Simulation summary

When Ce on Si's site in GeSi3 in P-4m2 (an ordered alloy, on the 2g site with 2 Si + 2 Ge neighbours at a mean 2.38 Å) is calculated with hybrid DFT (HSE06), the distance from the Ce atom to its nearest neighbour, Si (charge +1) is 2.75 Å, the displacement of the Ce atom from the lattice site (charge +1) is 1.05 Å, the distance from the Ce atom to its nearest neighbour, Si (charge 0) is 2.77 Å, the displacement of the Ce atom from the lattice site (charge 0) is 1.02 Å, the distance from the Ce atom to its nearest neighbour, Si (charge -1) is 2.82 Å and the displacement of the Ce atom from the lattice site (charge -1) is 1.11 Å.